DFT results

[r2SCAN] La2RuGe in P2_1/m: 5d orbital population per La atom (occupied states) = 2.1, occupied La 5d band center relative to the Fermi level = -1.92 eV, 4f orbital population per La atom (occupied states) = 0.2, occupied La 4f band center relative to the Fermi level = -1.48 eV, 4d orbital population per Ru atom (occupied states) = 7.4, occupied Ru 4d band center relative to the Fermi level = -1.97 eV
[r2SCAN+U] MgNiCm2O6 in R-3: 2p orbital population per O atom (occupied states) = 4.9, DOS-weighted average of E − E_VBM over occupied O 2p states = -2.74 eV
[r2SCAN] K2BiUO6 in P4/m: 3p orbital population per K atom (occupied states) = 6.0, DOS-weighted average of E − E_VBM over occupied K 3p states = -12.41 eV, 6s orbital population per Bi atom (occupied states) = 1.4, DOS-weighted average of E − E_VBM over occupied Bi 6s states = -8.75 eV, 6p orbital population per Bi atom (occupied states) = 1.1, DOS-weighted average of E − E_VBM over occupied Bi 6p states = -4.38 eV
[r2SCAN+rVV10] RbAuThTe3 in Cmcm: 4p orbital population per Rb atom (occupied states) = 6.0, DOS-weighted average of E − E_VBM over occupied Rb 4p states = -11.35 eV, 5d orbital population per Au atom (occupied states) = 9.7, DOS-weighted average of E − E_VBM over occupied Au 5d states = -3.97 eV, 6d orbital population per Th atom (occupied states) = 2.5, 5f orbital population per Th atom (occupied states) = 0.6
[r2SCAN] Ra2InO3F in P4/nmm: 2p orbital population per F atom (occupied states) = 5.8, DOS-weighted average of E − E_VBM over occupied F 2p states = -3.88 eV
[r2SCAN] Ti3VGa2N2 in P3m1: 4p orbital population per Ga atom (occupied states) = 2.3, occupied Ga 4p band center relative to the Fermi level = -3.17 eV, 2p orbital population per N atom (occupied states) = 4.1, occupied N 2p band center relative to the Fermi level = -5.81 eV
[r2SCAN] KBeScSe3 in Cmcm: 3p orbital population per K atom (occupied states) = 6.0, DOS-weighted average of E − E_VBM over occupied K 3p states = -13.64 eV, 3d orbital population per Sc atom (occupied states) = 1.6, 4p orbital population per Se atom (occupied states) = 4.7, DOS-weighted average of E − E_VBM over occupied Se 4p states = -2.19 eV
[r2SCAN] CeZnGa in P6_3/mmc: 4s orbital population per Ga atom (occupied states) = 1.3, occupied Ga 4s band center relative to the Fermi level = -6.23 eV, 4p orbital population per Ga atom (occupied states) = 2.7, occupied Ga 4p band center relative to the Fermi level = -1.71 eV
[r2SCAN] CaRuRhGe2 in I-4m2: 4p orbital population per Ge atom (occupied states) = 2.9, occupied Ge 4p band center relative to the Fermi level = -3.47 eV
[r2SCAN] RuCu2Zn8 in C2/m: 4d orbital population per Ru atom (occupied states) = 8.1, occupied Ru 4d band center relative to the Fermi level = -2.20 eV, 3d orbital population per Cu atom (occupied states) = 9.8, occupied Cu 3d band center relative to the Fermi level = -3.53 eV, 3d orbital population per Zn atom (occupied states) = 10, occupied Zn 3d band center relative to the Fermi level = -7.82 eV
[r2SCAN] Ti6Al2O in P-3m1: 3d orbital population per Ti atom (occupied states) = 2.9, occupied Ti 3d band center relative to the Fermi level = -1.33 eV, 3p orbital population per Al atom (occupied states) = 2.6, occupied Al 3p band center relative to the Fermi level = -2.39 eV, 2p orbital population per O atom (occupied states) = 4.9, occupied O 2p band center relative to the Fermi level = -7.46 eV
[r2SCAN] Cr2Ru5Ir in Amm2: 3d orbital population per Cr atom (occupied states) = 4.9, occupied Cr 3d band center relative to the Fermi level = -2.28 eV, 4d orbital population per Ru atom (occupied states) = 7.2, occupied Ru 4d band center relative to the Fermi level = -3.04 eV, 5d orbital population per Ir atom (occupied states) = 7.8, occupied Ir 5d band center relative to the Fermi level = -3.75 eV
[r2SCAN] ErNiSn in Pnma: 5p orbital population per Sn atom (occupied states) = 3.1, occupied Sn 5p band center relative to the Fermi level = -2.81 eV
[r2SCAN] SrPdGeO5 in C2/c: 4d orbital population per Pd atom (occupied states) = 7.8, DOS-weighted average of E − E_VBM over occupied Pd 4d states = -4.36 eV, 4s orbital population per Ge atom (occupied states) = 0.5, DOS-weighted average of E − E_VBM over occupied Ge 4s states = -8.50 eV, 4p orbital population per Ge atom (occupied states) = 1.0, DOS-weighted average of E − E_VBM over occupied Ge 4p states = -5.32 eV
[r2SCAN] Eu3Sb5O12 in I-43m: 5d orbital population per Eu atom (occupied states) = 1.1, DOS-weighted average of E − E_VBM over occupied Eu 5d states = -3.40 eV, 4f orbital population per Eu atom (occupied states) = 6.2, DOS-weighted average of E − E_VBM over occupied Eu 4f states = -1.26 eV, 5s orbital population per Sb atom (occupied states) = 1.5, DOS-weighted average of E − E_VBM over occupied Sb 5s states = -6.12 eV
[r2SCAN] Mg8Ir2Bi in Cm: 5d orbital population per Ir atom (occupied states) = 8.8, occupied Ir 5d band center relative to the Fermi level = -2.08 eV, 6s orbital population per Bi atom (occupied states) = 1.9, occupied Bi 6s band center relative to the Fermi level = -11.73 eV, 6p orbital population per Bi atom (occupied states) = 4.8, occupied Bi 6p band center relative to the Fermi level = -3.36 eV
[r2SCAN+rVV10] RbAgPbCl4 in P2_1/m: 6p orbital population per Pb atom (occupied states) = 1.3, 3p orbital population per Cl atom (occupied states) = 5.6, DOS-weighted average of E − E_VBM over occupied Cl 3p states = -2.05 eV
[r2SCAN] W2Cr3Ge in R-3m: 5d orbital population per W atom (occupied states) = 5.0, occupied W 5d band center relative to the Fermi level = -2.90 eV, 3d orbital population per Cr atom (occupied states) = 5.2, occupied Cr 3d band center relative to the Fermi level = -2.55 eV, 4s orbital population per Ge atom (occupied states) = 1.2, occupied Ge 4s band center relative to the Fermi level = -10.62 eV
[r2SCAN] RhIrAs6 in C2/m: 4d orbital population per Rh atom (occupied states) = 8.2, occupied Rh 4d band center relative to the Fermi level = -3.86 eV, 5d orbital population per Ir atom (occupied states) = 7.8, occupied Ir 5d band center relative to the Fermi level = -4.03 eV, 4s orbital population per As atom (occupied states) = 1.7, occupied As 4s band center relative to the Fermi level = -11.96 eV
[r2SCAN+rVV10] Al4SbAs3 in P-43m: 3p orbital population per Al atom (occupied states) = 1.8, 5s orbital population per Sb atom (occupied states) = 1.4, DOS-weighted average of E − E_VBM over occupied Sb 5s states = -9.18 eV, 5p orbital population per Sb atom (occupied states) = 3.7, DOS-weighted average of E − E_VBM over occupied Sb 5p states = -2.21 eV, 4s orbital population per As atom (occupied states) = 1.4
[r2SCAN] LaMg2Ni2 in I4/mmm: 5d orbital population per La atom (occupied states) = 2.5, occupied La 5d band center relative to the Fermi level = -2.22 eV, 4f orbital population per La atom (occupied states) = 0.2, occupied La 4f band center relative to the Fermi level = -1.54 eV, 3d orbital population per Ni atom (occupied states) = 9.0, occupied Ni 3d band center relative to the Fermi level = -1.69 eV
[r2SCAN+U] Rb2WF7 in C2/c: 4p orbital population per Rb atom (occupied states) = 6.0, DOS-weighted average of E − E_VBM over occupied Rb 4p states = -9.65 eV, 5d orbital population per W atom (occupied states) = 2.9, DOS-weighted average of E − E_VBM over occupied W 5d states = -5.55 eV, 2p orbital population per F atom (occupied states) = 5.6, DOS-weighted average of E − E_VBM over occupied F 2p states = -4.63 eV
[r2SCAN+rVV10] KLiPaSe3 in P2_1/m: 3p orbital population per K atom (occupied states) = 6.0, DOS-weighted average of E − E_VBM over occupied K 3p states = -14.56 eV, 6d orbital population per Pa atom (occupied states) = 2.4, 5f orbital population per Pa atom (occupied states) = 1.8, DOS-weighted average of E − E_VBM over occupied Pa 5f states = -1.03 eV, 4p orbital population per Se atom (occupied states) = 4.7
[r2SCAN] AgBi2PdO6 in R3: 4d orbital population per Pd atom (occupied states) = 7.9, occupied Pd 4d band center relative to the Fermi level = -4.31 eV, 2p orbital population per O atom (occupied states) = 4.9, occupied O 2p band center relative to the Fermi level = -3.61 eV